Crystal, Case, Theory, Remark, Result
"(2×2)-O/Ru(0001) (0.25 ML, hcp hollow)", "O atom (in ClMoO2; bonded to Mo, and to Ru of the surface; one of 2 alike) of reacted MoO2Cl2 (split into ClMoO2 (on O and Ru) and Cl (on Ru)), surface concentration Γ = 0.99 nm⁻²", r2SCAN ΔSCF on r2SCAN+rVV10 geometries, "its lab check passed, but had no case like this; other products may be lower", Fermi-referenced O 1s XPS binding energy calibrated to a single measured peak 529.93 eV
(0001)-oriented α-Al₂O₃ with its surface hydroxylated to 15.3 bridging OH per nm², "surface O atom (bonded to 2 Al, and to Al of the adsorbate; level with the adsorbate-free surface's top heavy atom; one of 3 alike) beside the adsorbed product of the step O-H* + (O)2AlCl* → (O)3Al* + HCl (earlier: AlCl3 monomer binds at O-H and loses Cl as HCl, then the grafted group loses Cl as HCl to another O-H), surface concentration Γ = 0.73 nm⁻²", HSE06 ΔSCF on r2SCAN+rVV10 geometries, "its lab check passed, but had no case like this; the product may have lower forms", "O 1s core-level binding energy (CLBE, from the surface's pre-adsorption vacuum level, aligned to one measured peak) 533.92 eV; XPS chemical shift of O 1s from the substrate component -0.23 eV"
"Si(100)-(2×1), with one OH and one H on each dimer, and every OH on the same side of the row", "surface O atom (bonded to H and Si, and to Mg of the adsorbate; donating an H bond to O; level with the adsorbate-free surface's top heavy atom) beside intact adsorbed MgCp2, coverage 0.85 per nm²", PBEsol ΔSCF on r2SCAN+rVV10 geometries, "its lab check passed, but had no case like this", "O 1s core-level binding energy (CLBE, from the surface's pre-adsorption vacuum level, aligned to one measured peak) 536.64 eV"
"metal-insulator-metal stack (amorphous HfO₂, Ti₃AlC(001) electrodes)", O atom (bonded to 1 Al at 1.87 Å and 2 Hf at 2.10 to 2.11 Å; bonded to the added Al; 2.0 Å into the amorphous HfO2 from the electrode's outer plane) at Al on Ti's site (in the electrode's outer plane) in a stack, r2SCAN ΔSCF, atoms' shifts narrowly missed their lab check; one small model of the interface; the stack's own moments are left out; the oxide's binding energies are probably too high, "XPS binding energy of O 1s with respect to the Fermi level, calibrated to a single experimental line 531.42 eV"